Simulation summary

GeSb2Se2Te2 [R-3m] | DFT (PBEsol) | atomic volume 26.3 Å³/atom
Ti3SiO8 [R-3] | DFT (LDA) | calculated E_gap 1.31 eV